Simulation summary

monoclinic hafnia [P2_1/c, #14], pair made of H at an interstitial site and a Sn dopant on a Hf site, charge +1, C1 symmetry, local vibrational mode: the 2nd highest of 2, a bend or wag of H across its bond to O / r²SCAN / mode kinetic energy fraction on the defect H: 0.91 / squared amplitude of the normalised mass-weighted eigenvector on one O atom at a distance of 0.98 Å from the defect H: 0.06
gaseous AlMe(OSiH3), name: methyl(siloxo)aluminium / ωB97M-V without VV10//ωB97X-D3(BJ) / μ: 1.15 D
α-quartz SiO2 [P3221], N on O's site next to interstitial Cu, charge +2, spin 1, about C1 symmetry, nucleus: N with 2 Si at 1.76 to 1.77 Å and 1 Cu at 1.85 Å, part of the defect and with the most spin / PBEsol on HSE06 geometries / a_iso(¹⁴N): 14.0 MHz / dipolar hyperfine coupling T of ¹⁴N (A∥ = A_iso + 2T): 13.4 MHz / ¹⁴N nuclear quadrupole coupling constant: 2.70 MHz / integrated spin magnetization in the atom's Voronoi volume: 0.823 electrons
gas-phase reaction Sc(dmp)3 → Sc(dmp)2 + dmp, dmp: 3-dimethylaminopropyl / a collision-limit estimate on ωB97M-V//PBE0-D3(BJ) (remark: not checked against measurements; the functionals disagree widely) / maximum possible log10 k∞ at 200 °C, k∞ in s⁻¹: -14.4 / maximum possible log10 k∞ at 300 °C, k∞ in s⁻¹: -8.0 / maximum possible log10 k∞ at 400 °C, k∞ in s⁻¹: -3.5
mono-F-terminated Si(100)-(2×1) (one F bonded to each dimer atom), etch step (*Si)SiF3 + F(g) → *Si• + SiF4(g) (F• breaking the last Si-Si back bond; once the site has reacted with 2 F2), A = 1.18 nm² per surface cell / r²SCAN+rVV10 / zero-point vibrational energy correction to the overall reaction energy, separated reactants to separated products: 0.05 eV
orthorhombic Zn5Sr [Pnma, #62], r2SCAN-relaxed structure, b < c < a / r²SCAN + Boltzmann transport with a constant relaxation time (remark: this method missed its lab check on Hall coefficients for a constant mean free path; a component's sign depends on the scattering that is assumed) / ordinary R_H (B ∥ a, B → 0, 295 K): 1.13 ×10⁻¹⁰ m³/C / normal Hall coefficient at 295 K (low field along b, negative for n-type conduction): 0.009 ×10⁻¹⁰ m³/C / ordinary part of the weak-field Hall coefficient at 295 K for H//c (R_H < 0 if electron-like): -0.712 ×10⁻¹⁰ m³/C / ordinary ⟨R_H⟩ (295 K, B → 0, orientation average): 0.143 ×10⁻¹⁰ m³/C
Mo(110)/m-HfO2(010)/Mo(110) stack with 5.6 extra O atoms per nm², model's 48 O atoms bonded to three Hf in the monoclinic HfO2(010) in a stack / PBEsol on r²SCAN geometries (remark: atoms' shifts narrowly missed their lab check; one small model of the interface; the shift's zero is unsure by a few tenths of an eV) / average initial-state O 1s BE shift vs. the mean BE in m-HfO2(010) at 3–5.5 Å from the metal: -0.25 eV / lowest oxygen 1s binding-energy shift excluding final-state screening, referred to the average photoemission line in monoclinic-phase HfO2(010) between 3 and 5.5 Å from the metal: -0.50 eV / maximum initial-state O 1s core-level shift relative to the mean line in monoclinic HfO2(010) at 3 to 5.5 Å from the metal: -0.04 eV
polar orthorhombic (Pca21) HfO2 with Gd on 6.25% of the cation sites, Si on 3.12% of the cation sites and compensating vacancies on 1.56% of the O sites, stress-free, one quasi-random Hf29Gd2SiO63 cell / LDA (remark: not checked against measurements) / K_VRH: 214 GPa / VRH shear modulus: 96 GPa
zinc-blende SiGe, pair made of H at an interstitial site and a Si-site vacancy, ordered alloy, q = -3 / r²SCAN (remark: leaves out electrons in basins with no nucleus) / QTAIM charge of a single Ge atom 2.0 Å away from the defect centre: -0.03 e / QTAIM charge of a single Ge atom 2.2 Å away from the defect centre: -0.07 e / avg. Bader charge (2 Ge sites, 2.3 Å from defect center): -0.10 e / QTAIM charge of a single Si atom 3.5 Å away from the defect centre: 0.34 e / avg. Bader charge (2 Si sites, 3.6 Å from defect center): 0.34 e / avg. Bader charge (2 Si sites, 3.8 Å from defect center): 0.31 e
amorphous indium gallium zinc oxide with an atomic ratio of In:Ga:Zn = 1:2:1, O atom (neighbours Zn at 1.98 Å (which has 5 O), Ga at 2.01 Å (5 O), In at 2.18 Å (5 O), In at 2.25 Å (5 O); 2.79 Å from the defect) at an O vacancy (charge +2; the missing O was bonded to 3 In; nearest metals In at 2.3 Å, In at 2.5 Å, In at 2.7 Å, Ga at 3.3 Å and Ga at 3.9 Å), broadening = 1 eV, energy calibrated to expt. ZnO peak / r²SCAN with a full core hole (remark: such values missed their lab check; a learned potential made the glass) / O K-edge onset energy (σ = 0.25 Mb): 531.64 eV / E_centroid (O K-edge XAS, 528–548 eV): 538.56 eV / O K-edge NEXAFS peak position (1st of 5): 533.1 eV / energy of the 2nd of 5 peaks in the O K-edge XANES: 535.6 eV / O K-edge XANES peak position (peak 3 of 5): 538.2 eV / E_peak (O K-edge XAS, peak 4 of 5): 540.3 eV
low-density a-InGaZnO4 model with ρ = 5.24 g·cm⁻³, H atom (neighbours Ga at 1.59 Å (which has 4 O); nearest O at 2.83 and 2.85 Å) at an O vacancy holding one H (charge 0; as H on metal; the missing O was bonded to 2 Ga and 1 Zn; nearest metals Ga at 1.8 Å, Ga at 2.0 Å, Zn at 2.3 Å, In at 3.4 Å and In at 3.9 Å) / LAK on r²SCAN geometries (remark: a learned potential made the glass; it may ionize in a larger cell; this form is never the stable one in HSE06) / N_s↑ − N_s↓ in the atom's PAW sphere: 0.016 electrons
gas-phase dissociation SiCl(NMe2)2 → SiCl(NMe2) + NMe2 / PBE0-D3(BJ)//ωB97X-D3(BJ) (remark: not checked against measurements) / BDE(0 K): 1.97 eV
SiH2N(C(CH3)(NCH3))(CH3) adsorbed on Si-terminated MnP-type RhSi(011) (axes b < a < c) / rev-vdW-DF2 / minimum adsorbate–surface N–Si distance: 1.86 Å / minimum adsorbate–surface Si–Rh distance: 2.33 Å / shortest silicon-silicon bond from adsorbate to surface: 2.84 Å / minimum adsorbate–surface H–Rh distance: 1.71 Å / longest intra-adsorbate C-N bond length: 1.47 Å / adsorbate C–C bond length: 1.50 Å
HF2⁻-induced cleavage in water of the Ge–Si bond in a Ge(OSiH3)(SiH3)2-SiH3 cluster representing SiGe below its native oxide layer, 3 additional explicit water molecules, 1 M etchant, associative mechanism / r²SCAN-D4/SMD//B3LYP-D4 (remark: this method missed its lab check) / relative Gibbs energy of the pre-reactive complex (25 °C, separated reactants as zero): 27.6 kJ/mol / ΔG(separated reactants → TS1) for Ge-F formation with 2 H transfers at 25 °C: 32.3 kJ/mol / Gibbs free energy of the intermediate (adduct) relative to the separated reactants at 25 °C: 33.5 kJ/mol / Gibbs energy of the second transition state relative to the separated reactants (Ge-F forms, Ge-Si breaks and 2 H transfers, 25 °C): 142.2 kJ/mol / ΔG(separated reactants → product complex) at 25 °C: -3.5 kJ/mol
gaseous RhCp(OH2)⁺, cation of: aqua(cyclopentadienyl)rhodium / ωB97M-V//ωB97X-D3(BJ) / 2S+1 (ground state): 2
amorphous In-Ga-Zn oxide (In:Ga:Zn = 3:1:1), O atom (bonded to 3 In and 1 Zn; 3.38 Å from the defect) at an O vacancy (charge +2; the missing O was bonded to 2 In and 2 Zn; nearest metals In at 2.2 Å, In at 2.3 Å, Zn at 2.4 Å, Zn at 2.8 Å and Zn at 3.0 Å) / r²SCAN (remark: such values missed their lab check; a learned potential made the glass) / oxygen-17 quadrupolar coupling C_Q: -2.01 MHz / η_Q: 0.47